Crystal & System & Functional & Remark & Shift in Si 2p3/2 core ionisation energy relative to silicon attached to 2 H in SiH2 gas [eV] \\
\hline
Si(100)-(2×1):Cl with Cl–Si–Si–Cl dimers & Si atom (in SiH2; bonded to 2 H, and to Cl and Si of the surface) of reacted SiH2 (turned into ClH2Si (with Cl from the slab, on Si)), coverage 0.85 per nm² & PBEsol ΔSCF on r2SCAN+rVV10 geometries & not checked against measurements; other products may be lower & -2.33 \\